tetragonal niobium oxide arsenate (P4/n), (100)-oriented surface, 16.5 Å thin film / hybrid DFT (HSE06) / electron affinity: 4.81 eV